Computed values

In the lab, unstrained CdS (wurtzite, P63mc) shows a Debye temperature of 219.32 K (from elastic constants). DFT (PBEsol) predicts that hexagonal CdS (P63mc) (on the lattice of CdSe) has an elastic Debye temperature of 231.8 K.
When Os (P63/mmc) is measured, the Debye temperature is 500 K (low-temperature value). r2SCAN meta-GGA predicts that Os (P63/mmc) has an elastic Debye temperature of 480.4 K.
DFT (PBEsol) predicts that HfNbCN (P4/mmm) has an elastic Debye temperature of 625.3 K.
DFT (PBEsol) gives tetragonal Mg2Na2CS (P4mm) an elastic Debye temperature of 424.3 K.
GFN1-xTB (tight binding) gives Ge3C (P63mc) an elastic Debye temperature of 313.6 K.
DFT-LDA gives monoclinic FeRuSe4 (P2/m) an elastic Debye temperature of 456.1 K.
DFT (PBEsol) gives CaZn3O4 (I-42m) an elastic Debye temperature of 352.0 K.
Experimentally, Ti (P63/mmc) has a Debye temperature of 430 K (hcp). DFT (PBEsol) predicts that alpha-Ti (P63/mmc) has an elastic Debye temperature of 402.7 K.
MACE-MPA-0 (machine-learned potential) predicts that monoclinic AlGa4InN6 (Cm) has an elastic Debye temperature of 580.4 K.
DFT (PBE) predicts that tetragonal ordered Zr0.5Hf0.5N (P4/mmm) (on the lattice of ZrTiN2) has an elastic Debye temperature of 608.5 K.
Experiment gives SiC (3C, F-43m) a Debye temperature of 1200 K (quoted as acoustic-phonon Debye temperature, approximate). DFT (PBEsol) predicts that 2H-SiC has an elastic Debye temperature of 1136 K.
DFT (PBE) predicts that MgMnTe2 (P-4m2) has an elastic Debye temperature of 174.2 K.
DFT (PBEsol) predicts that tetragonal Al2RuNi (P4/mmm) has an elastic Debye temperature of 558.2 K.
DFT (PBEsol) gives InGaAlN3 (P3m1) an elastic Debye temperature of 546.8 K.
DFT (PBEsol) gives rhombohedral AlPd (R-3m) (on the lattice of AuAl) an elastic Debye temperature of 270.4 K.
DFT (PBE) predicts that cubic Ti2LaKO6 (Fm-3m) has an elastic Debye temperature of 653.5 K.